Computed values

rock-salt InSe [Fm-3m], (331) surface by DFT-PBE -> E_surf 0.1 J/m^2
ThScGe4(111) slab [No. 38] by DFT (r2SCAN) -> E_surf 0.9 J/m^2
Ca3Cu2Si2 [C2/m], (100) surface by DFT (r2SCAN) -> E_surf 0.5 J/m^2
La3ThON3 [Pm-3m], (310) surface by DFT (r2SCAN) -> E_surf 1.1 J/m^2
lutetium oxyfluoride (LuOF) [No. 216], (331) face by DFT (r2SCAN) -> E_surf 1.1 J/m^2
ZrBeSi [P63/mmc], (0001) surface by r²SCAN+rVV10 -> E_surf 3.0 J/m^2
tungsten (W) [No. 223], (110) face by DFT-PBE -> E_surf 3.5 J/m^2; vs observed: W (Im-3m): mean surface energy = 3 J/m²
Ba2Y2Pd3Pt [Pmm2], (001) surface by DFT (r2SCAN) -> E_surf 0.2 J/m^2
CsBePSe4(100) slab [No. 82] by r²SCAN+rVV10 -> E_surf 0.2 J/m^2
BaAgSb(10-11) slab [No. 194] by r²SCAN+rVV10 -> E_surf 0.8 J/m^2
HfRe2 [P63/mmc], (0001) surface by DFT-PBE -> E_surf 3.0 J/m^2
bismuth trioxide (Bi2O3) [No. 164], (01-11) face by r²SCAN+rVV10 -> E_surf 0.3 J/m^2
CsPt2P2(001) slab [No. 139] by DFT-PBE (remark: perhaps lowered by a distortion) -> E_surf 0.2 J/m^2
MgAl2Se4(0001) slab [No. 166] by r²SCAN+rVV10 -> E_surf 0.1 J/m^2
ZrAu2Hg [Fm-3m], (111) surface by DFT (r2SCAN) -> E_surf 1.1 J/m^2
CaRu2Be3(10-10) slab [No. 191], another cut by DFT (r2SCAN) -> E_surf 1.7 J/m^2
Tl2Hg7Te10 [P-4m2], (001) surface by DFT-PBE -> E_surf 0.1 J/m^2
NaBaPtSb(210) slab [No. 216] by DFT (r2SCAN) -> E_surf 0.0 J/m^2
beta-ZrNiH(010) slab [No. 63], no spin by DFT (r2SCAN) -> E_surf 1.7 J/m^2
LaPtGe [I41md], (112) surface by DFT (r2SCAN) -> E_surf 1.0 J/m^2
NaBaHTe(10-12) slab [No. 187] by r²SCAN+rVV10 -> E_surf 0.6 J/m^2
AcTe(111) slab [No. 221] by r²SCAN+rVV10 -> E_surf 0.9 J/m^2
sapphire (aluminium oxide), (0001) face by DFT (r2SCAN) -> E_surf 1.9 J/m^2; vs observed: Al2O3 (R-3c): mean surface energy = 1 J/m² (from equilibrium with liquid nickel, sessile drop)
Heusler YPd2Sb(111) slab by DFT (r2SCAN) -> E_surf 1.0 J/m^2
LaIr(111) slab [No. 123] by r²SCAN+rVV10 -> E_surf 1.0 J/m^2
beryllium hydroxide (Be(OH)2) [No. 36], (010) face by r²SCAN+rVV10 (remark: perhaps lowered by a distortion) -> E_surf 0.3 J/m^2
Y2CuO2Br3(001) slab [No. 6] by r²SCAN+rVV10 -> E_surf 0.1 J/m^2
LaAg2In [Fm-3m], (100) surface by DFT-PBE -> E_surf 0.9 J/m^2
YReB2(101) slab [No. 62] by r²SCAN+rVV10 -> E_surf 2.5 J/m^2
hexagonal nickel(II) selenide(10-11) slab [No. 194] by DFT (r2SCAN) -> E_surf 0.7 J/m^2
PbTi2SnO6(0001) slab [No. 146] by r²SCAN+rVV10 -> E_surf 0.2 J/m^2
Nb2OsB2(111) slab [No. 128] by DFT (r2SCAN) -> E_surf 3.1 J/m^2